| compound | space group | method | result |
|---|---|---|---|
| HfTi4Ta | No. 12 | r2SCAN meta-GGA | Hf-site Vzz -10.7 ×10²¹ V/m²; (Vxx − Vyy)/Vzz at the Hf site 0.92; magnitude of the Hf quadrupole coupling constant 872 MHz; highest Hf NQR frequency 170 MHz; Ta-site Vzz 13.6 ×10²¹ V/m²; (Vxx − Vyy)/Vzz at the Ta site 0.20 |
| ordered Cs0.5Na0.5Au | No. 62 | r2SCAN meta-GGA | Cs-site Vzz -3.86 ×10²¹ V/m²; (Vxx − Vyy)/Vzz at the Cs site 0.01; magnitude of the Cs quadrupole coupling constant 0.320 MHz; highest Cs NQR frequency 0.069 MHz; Na-site Vzz 0.48 ×10²¹ V/m²; (Vxx − Vyy)/Vzz at the Na site 0.53 |
| HfPtAl2 | Cmcm | r2SCAN meta-GGA | shear modulus G 72.2 GPa; elastic modulus (E) 187 GPa; transverse contraction ratio 0.30; crystal density 10.5 g/cm³; B 154 GPa; universal anisotropy index A^U 0.72 |
| BaYPd4In2 | No. 187 | r2SCAN meta-GGA | In-site Vzz 18.9 ×10²¹ V/m²; (Vxx − Vyy)/Vzz at the In site 0.00; magnitude of the In quadrupole coupling constant 352 MHz; highest In NQR frequency 58.7 MHz |
| La3CuSe6 | No. 11 | r²SCAN+rVV10 | La 5d PDOS per atom integrated over occupied states 1.8; La 4f PDOS per atom integrated over occupied states 0.2; occupied La 4f band center relative to the valence band maximum -1.52 eV; Cu 3d PDOS per atom integrated over occupied states 9.7; occupied Cu 3d band center relative to the valence band maximum -1.74 eV; Se 4p PDOS per atom integrated over occupied states 4.6 |
| AgScSn2Te4 | No. 10 | r²SCAN+rVV10 | volume per atom 28.9 A^3/atom |
| NbMnCo | No. 74 | r2SCAN meta-GGA | Nb-site Vzz -0.79 ×10²¹ V/m²; (Vxx − Vyy)/Vzz at the Nb site 0.40; magnitude of the Nb quadrupole coupling constant 6.14 MHz; highest Nb NQR frequency 1.01 MHz; Mn-site Vzz 1.76 ×10²¹ V/m²; (Vxx − Vyy)/Vzz at the Mn site 0.60 |
| CuAgAuZn2 | No. 63 | r2SCAN meta-GGA | Zn 3d PDOS per atom integrated over occupied states 10; occupied Zn 3d band centre relative to EF -7.82 eV |